{"formula": "GaAl2BN4", "sg": "Pm", "xc": "optB88-vdW", "remark": "doubtful: it includes the strain energy of another functional's geometry", "ΔHf [eV atom⁻¹]": -1.17}
{"formula": "Cu₂AgTi", "sg": "Fm-3m, #225", "xc": "GGA-PBE", "ΔHf [eV atom⁻¹]": 0.01}
{"formula": "Cd₂SbI", "sg": "P4/mmm, #123", "xc": "PET-MAD-S 1.6 (machine-learned potential)", "ΔHf [eV atom⁻¹]": -0.22}
{"formula": "TiCa₂SiO₆", "sg": "P4/mmm, #123", "xc": "GGA-PBE", "ΔHf [eV atom⁻¹]": -2.92}
{"formula": "HfSi₅C₆", "sg": "P3m1, #156", "xc": "GGA-PBEsol", "ΔHf [eV atom⁻¹]": -0.16}
{"formula": "MnNbB₄", "sg": "Pmmm, #47", "xc": "r²SCAN", "remark": "doubtful: it includes the strain energy of another functional's geometry", "ΔHf [eV atom⁻¹]": -0.48}
{"formula": "Zn5SSe2Te2", "sg": "R3m", "xc": "revPBE", "ΔHf [eV atom⁻¹]": -0.58}
{"formula": "WZrC₂", "sg": "R-3m, #166", "xc": "GGA-PBE", "ΔHf [eV atom⁻¹]": -0.47}